According to LC-ωPBE-D3(BJ)/SMD//B3LYP-D4, aqueous H2O attack on the Si-O bond of the Si(OH)₃-OSi(CH₃)₃ cluster (silylated oxide or low-k film model) (microsolvated by 3 additional waters, in pure water, associative channel) (remark: this method missed its lab check; in ωB97M-V/SMD it lies below a neighboring minimum, so is no barrier from that side) has a G(TS1) − ΣG(isolated reactants) at 25 °C (Si–O bond formation and 2 H transfers) of 92.8 kJ mol⁻¹, a relative free energy of the second transition structure (H transfer) at 25 °C, with the sum of the isolated reactants set to zero of 93.5 kJ mol⁻¹ and a free energy of the third transition state (Si-O bond breaking) with respect to the isolated reactants at 25 °C of 81.4 kJ mol⁻¹. At the LDA level, monoclinic (P21/c) Hf₀.₅Zr₀.₅O₂ with Gd on 12.5% and Si on 6.25% of cation sites and compensating vacancies on 3.12% of O sites (zero pressure, one Hf₁₃Zr₁₃Gd₄Si₂O₆₂ SQS) shows an average low-frequency dielectric constant at constant strain of 17.6, a minimum principal static dielectric constant (clamped, constant strain) of 15.2, a middle principal static relative permittivity at fixed strain of 18.3 and a largest principal low-frequency dielectric constant, clamped (fixed strain) of 19.3. At the rev-vdW-DF2 level, the reaction SiH₂I₂* → SiHI₂* + H* on Ni/Si-terminated NiSi(111) precovered with 1.9 (EtCp) per nm² (1.54 nm² surface supercell) (remark: not checked against measurements) shows a reaction energy with each species adsorbed separately of -1.11 eV. According to r2SCAN ΔSCF on r2SCAN+rVV10 geometries, a Cl atom (bonded to Nb, and to Hf of the surface) of intact adsorbed NbCl5 on am-HfO₂ with a surface OH concentration of 6.7 per nm² (adsorption density 0.84 nm⁻²) (remark: not checked against measurements; one small patch, and a learned potential made the glass; a bond of the surface opens) has a Cl 2p3/2 binding energy shift with respect to the mean Cl bonded to Nb in the free NbCl₅ molecule (5 atoms) of -2.66 eV, a Cl 2p3/2 initial-state CLS relative to the Cl bonded to Nb in the free NbCl₅ molecule, mean of 5 such atoms of -1.92 eV and a final-state effect on the Cl 2p3/2 BE shift, referenced to Cl bonded to Nb in the gas-phase NbCl₅ molecule (average of 5 such atoms) of -0.74 eV. According to RPBE on r2SCAN geometries, Co dopant at an Zr lattice site, cation-plane coherent TB on (111), in zirconium nitride ZrN [#225] (remark: not checked against measurements; the reference site may not be converged) has a segregation energy at the site closest to the fault plane (negative = bound) of 0.142 eV and a ΔE_seg (most favorable site near the fault, negative = segregation favored) of 0.032 eV. At the LAK ΔSCF on r2SCAN geometries level, a Ga atom (with a share of the trapped electrons; neighbours O at 1.90, 1.94 and 2.01 Å; H at 2.07 Å; nearest metal Ga at 2.49 Å; 1.44 Å from the defect) at an O vacancy holding one H (charge -1; as H on metal; the missing O was bonded to 3 Ga; nearest metals Ga at 1.4 Å, Ga at 1.7 Å, Ga at 2.1 Å, Ga at 3.1 Å and Ga at 3.5 Å) in am-Ga₂O₃ (remark: not checked against measurements; a learned potential made the glass; metals trap two of the electrons; without the cell's charged background, about 0.2 eV higher per unit of positive charge) shows a XPS chemical shift ΔE_b of the Ga 2p level relative to its mean in the defect-free film of -0.86 eV. At the DD-PBE0 on HSE06 geometries level, the Hf-B pair (HfSi–BSi) in α-quartz SiO₂ [#154] (0 charge state, S = 1/2, symmetry close to C1) shows a total spin-up minus spin-down population of the B atoms of -0.02 electrons, a total spin-up minus spin-down population of the Hf atoms of 0.00 electrons, a total spin-up minus spin-down population of the O atoms of 1.02 electrons and a total spin-up minus spin-down population of the Si atoms of 0.00 electrons. According to TASK, V_O–2H complex near the interface of a-HfO₂ on a-SiO₂ (d_int = 0.8 Å (in a-SiO₂, from interface #1)) (remark: one site in one model; the passivant doesn't stay bonded at the defect; an unsure charge correction; the same calculation in HSE06 missed its lab check) has a +4/+2 CTL referenced to the VBM of amorphous HfO₂ of 1.26 eV. At the r2SCAN level, Ta replacing Zr (TaZr) in monoclinic ZrO₂ [#14] (net magnetization 0 μB (q = +1), 1 μB (q = 0)) (remark: such energies were too low in their lab check) shows a vertical photoionization energy for electron emission from charge state 0 of 0.95 eV. At the rev-vdW-DF2 level, the band of the Si-H stretch of SiH2 bonded to N and O (the lower in wavenumber of 2 such; one mode per cell) at the reacting site before the step O-H* + O-SiH2(NHtBu)* → (O)2SiH2* + tBuNH2 (earlier: SiH2(NHtBu)2 binds at O-H and loses NHtBu as tBuNH2) on amorphous InGaZnO₄ surface model (OH coverage = 6.9 nm⁻²) (1.2 nm² supercell) (remark: not checked against measurements; one small patch, and a learned potential made the glass) shows a surface-normal component of the infrared intensity per cell of 26 km/mol. According to HSE06 ΔSCF on r2SCAN geometries, an In atom (with a share of the trapped electrons; neighbours O at 2.03, 2.13 and 2.16 Å; nearest metal Ga at 2.59 Å; 4.21 Å from the defect) at interstitial H (charge -1; as a hydroxyl; nearest metals Ga at 2.5 Å, Zn at 2.5 Å, Ga at 2.5 Å, Ga at 2.5 Å and Ga at 2.7 Å) in amorphous mixed oxide of indium, gallium and zinc in the atomic proportions 1:4:1 (remark: not checked against measurements; a learned potential made the glass; metals trap two of the electrons, and in HSE06 such forms are almost never as stable as charge +1; includes a lasting rearrangement of the glass; without the cell's charged background, about 0.2 eV higher per unit of positive charge) has a XPS chemical shift ΔE_b of the In 3d level relative to its mean in the defect-free film of -0.19 eV. At the r2SCAN ΔSCF level, an In atom (neighbours O at 2.05, 2.13, 2.22, 2.23, 2.28 and 2.44 Å; nearest metal In at 3.20 Å; 2.62 Å from the defect) at interstitial H (charge +1; as a hydroxyl; nearest metals Zn at 2.4 Å, In at 2.5 Å, Zn at 2.5 Å, In at 2.6 Å and Zn at 3.0 Å) in amorphous In-Zn-O with In:Zn = 1:3 (remark: not checked against measurements; a learned potential made the glass; without the cell's charged background, about 0.2 eV higher per unit of positive charge) shows a XPS chemical shift ΔE_b of the In 3d level relative to its mean in the defect-free film of 0.36 eV.